According to DFT-r2SCAN, ordered IrSbSe<sub>0.75</sub>S<sub>0.25</sub> [R3] has a calculated bandgap energy of 1.48 eV. At the DFT-PBEsol level, In4AlN5 [I-4m2] shows a cell volume per atom of 14.3 Å3/atom. According to MACE-MPA-0 (machine-learned potential), ZrFe4Au [F-43m] (-1% biaxial strain in the (001) plane) has a lowest zone-center optical phonon frequency (negative if imaginary) of 97.27 1/cm. At the DFT-PBEsol level, C<sub>2</sub>P<sub>2</sub>Ta<sub>3</sub>Ti [P3m1] (using the TiV<sub>3</sub>C<sub>2</sub>P<sub>2</sub> cell parameters) shows a resistivity ρ at 300 K of 8.6 μΩ-cm. According to rVV10, Se<sub>3</sub>TeVZr [P3m1] (remark: without LO-TO splitting) has a highest optical phonon frequency at Γ of 257 1/cm. At the DFT (LDA) level, ordered TiTaSi<sub>0.25</sub>Ge<sub>0.75</sub> [Amm2] shows an average DOS within approximately ±0.4 eV of the Fermi level of 0.627 states/eV per atom. According to DFT-r2SCAN, InGa2Al3P6 [P-4m2] (at 1.5 GPa) (remark: doubtful: differences from other cells or methods may come from unequal k-meshes, smearings or other settings) has a lowest zone-center optical phonon frequency (negative if imaginary) of 66.15 1/cm. At the DFT-r2SCAN level, Mg2YZn4 [I4/mmm] shows a volumetric mass density of 5.205 g cm⁻³, a mean NN distance of 2.676 Å, a lattice parameter a of 6.801 Å, a c-axis lattice parameter of 5.505 Å and a mean bond length between the Y site and its 20 nearest neighbours of 3.385 Å. According to PBE0, AgCl<sub>3</sub>Na<sub>2</sub> [Immm] (-1% equibiaxial strain in (001)) has a cell volume per atom of 22.1 Å3/atom. According to DFT-r2SCAN, hexagonal triberyllium dinitride ((0001) plane strained biaxially by +2.4%, remaining dimensions unchanged) (remark: without LO-TO splitting) has a highest optical phonon frequency at Γ of 1116 1/cm. At the GW (G0W0@r2SCAN) level, CaLi2SiSTe3 [Cm] shows a calculated lowest direct bandgap of 2.338 eV. At the DFT (LDA) level, Be<sub>5</sub>Ti [P6/mmm] shows an elastic stiffness constant C<sub>33</sub> of 317.6 GPa, an elastic stiffness constant C<sub>44</sub> of 176.1 GPa, a polycrystalline Poisson's ratio ν (Hill average) of 0.119, a polycrystalline longitudinal sound velocity of 10.72 km/s, a polycrystalline shear wave velocity of 7.049 km/s and a Debye temperature from elastic constants of 1105 K.